First-principles data

rev-vdW-DF2 predicts that Ru3Ir [Pmm2, orthorhombic] (+0.75% biaxial strain in the (010) plane) has a density of states within about 0.2 eV of the Fermi energy of 0.812 states/eV per atom and an average v_F of 5.816 10⁵ m/s. r²SCAN predicts that WTi [P2_1/m, monoclinic] has a density of states within about 0.2 eV of the Fermi energy of 1.074 states/eV per atom and an average v_F of 3.567 10⁵ m/s. r²SCAN gives HfTiN2 [P4/mmm, tetragonal] (+1.2% shear strain between [100] and [001]) a density of states within about 0.2 eV of the Fermi energy of 0.396 states/eV per atom, an average v_F of 7.598 10⁵ m/s, an energy relative to the unstrained structure of 0.667 meV per atom and a tangential stress of 1.733 GPa. GGA-PBEsol predicts that Bi2RuAlO6 [P4/mmm] has a density of states within about 0.2 eV of the Fermi energy of 0.359 states/eV per atom. LDA predicts that CoRhAl2 [P4/mmm, tetragonal] (at 12 GPa) has a density of states within about 0.2 eV of the Fermi energy of 0.398 states/eV per atom and a highest spin magnetic moment among all atomic sites of 0.000 μ_B. GGA-PBEsol predicts that eta-Cu2In has a density of states within about 0.2 eV of the Fermi energy of 0.214 states/eV per atom. LDA predicts that HfTaSi2 [Cmmm] (remark: doubtful) has a density of states within about 0.2 eV of the Fermi energy of 0.503 states/eV per atom. r²SCAN predicts that CdSiSe2 [P-6m2, hexagonal] (-3% uniaxial strain along [0001]) has a density of states within about 0.2 eV of the Fermi energy of 0.230 states/eV per atom. RPBE gives NiCuIn [P3m1, trigonal] a density of states within about 0.2 eV of the Fermi energy of 0.510 states/eV per atom and an average v_F of 5.741 10⁵ m/s. GGA-PBE gives AgNiPCl [R3m] (remark: doubtful: the average over energy may be far from the value at the Fermi level itself, and can even change the other way) a density of states within about 0.2 eV of the Fermi energy of 0.623 states/eV per atom. r²SCAN predicts that Ru2Co2Ni [R3m, rhombohedral] (on the lattice of Fe2Co2Ni) has a density of states within about 0.2 eV of the Fermi energy of 0.986 states/eV per atom, a spin polarization near the Fermi level of -24.67 % and a highest spin magnetic moment among all atomic sites of 1.858 μ_B. GGA-PBEsol gives Mn3Al [Fm-3m, cubic] (remark: not the ground state) a density of states within about 0.2 eV of the Fermi energy of 1.453 states/eV per atom, an average v_F of 1.610 10⁵ m/s, a spin polarization near the Fermi level of 28.62 % and a highest spin magnetic moment among all atomic sites of 0.891 μ_B.